Q: What does r2SCAN+rVV10 give for a full inhibitor layer of (3-aminopropyl)triethoxysilane (bound by APTES + OH* → SiC9H22NO3* + H2O) on amorphous Al2O3 with 7.2 OH per nm² (1.11 nm² cell, 2.7 molecules per nm²) (remark: another form of the layer is likelier; one patch of a glass that a learned potential made; some protons have moved; the full layer is unfavourable at 200 °C and 100 Pa; the slab has a lower form)?
A: The highest occupied level of the slab relative to vacuum is -4.42 eV and the E_LUMO of the slab relative to E_vac is -1.10 eV.

Q: What does r2SCAN+rVV10 give for the etch step (*Ge)(*GeH)2GeF + HF(g) → (*Ge)(*GeH)GeF2 + *GeH2 (HF breaking the Ge-Ge chain bond) on H/Ge(110) at a coverage of one H on every top-layer Ge atom (1.36 nm² cell) (remark: its k-points omit Γ, so the gap may be too wide)?
A: The energy of the highest occupied state of the initial slab, referenced to vacuum is -5.18 eV and the E_LUMO − E_vac of the slab before reaction is -3.05 eV.

Q: What does r2SCAN+rVV10 give for α-quartz SiO2(0001) with 9.7 nm⁻² geminal silanols, after Cl substitution of 0.7 nm⁻² OH (1.44 nm² cell)?
A: The valence band maximum of the slab relative to vacuum is -8.18 eV and the conduction band edge position of the slab vs. vacuum is -1.89 eV.

Q: What does r2SCAN+rVV10 give for the etch step (*Si)(*SiH)2SiH + H2O(g) → (*SiH)2SiH(OH) + *SiH (H2O breaking the Si-Si back bond) on H/Si(110) at a coverage of one H on every top-layer Si atom (1.25 nm² cell) (remark: its k-points omit Γ, so the gap may be too wide)?
A: The energy of the highest occupied state of the initial slab, referenced to vacuum is -5.31 eV and the E_LUMO − E_vac of the slab before reaction is -3.23 eV.

Q: What does r2SCAN+rVV10 give for a full inhibitor layer of benzaldehyde (bound by benzaldehyde → benzaldehyde*) on a-HfO2 (6.7 OH/nm²) (1.19 nm² cell, 0.8 molecules per nm²) (remark: one more molecule would fit; one patch of a glass that a learned potential made; this layer may not form)?
A: The highest occupied level of the slab relative to vacuum is -5.20 eV and the E_LUMO of the slab relative to E_vac is -2.94 eV.

Q: What does r2SCAN+rVV10 give for the etch step (*N)SiF3 + HCl(g) → *NH + SiClF3(g) (HCl breaking the last Si-N back bond; once the site has reacted with 2 HF) on (0001) face of beta-Si3N4 carrying 6.0 OH and 6.0 NH groups per square nanometer (1.50 nm² cell) (remark: one edge is a state of the slab's back; the reference surface relaxed to a lower form; the surface is metastable, as it has a lower form)?
A: The energy of the highest occupied state of the initial slab, referenced to vacuum is -6.73 eV, the E_LUMO − E_vac of the slab before reaction is -2.12 eV, the E_HOMO of the reacted slab (E_vac = 0, any gas product removed) is -6.43 eV and the vacuum-referenced energy of the slab's lowest unoccupied state after reaction and desorption of any volatile product is -1.79 eV.

Task: estimate the r2SCAN+rVV10 result for a neutral C atom on Si's site in clean Si(001)-2×1, strained by +1.5% in its plane (2.44 nm² cell) (remark: its k-points omit Γ, so the gap may be too wide).
Answer: highest occupied level of the slab (with C in the fourth atomic layer (between the dimer rows), relative to vacuum) -5.25 eV, lowest unoccupied level of the slab (with C in the fourth atomic layer (between the dimer rows), relative to vacuum) -4.88 eV, highest occupied level of the slab (with C in the fourth atomic layer (under a dimer row), relative to vacuum) -5.22 eV and lowest unoccupied level of the slab (with C in the fourth atomic layer (under a dimer row), relative to vacuum) -4.86 eV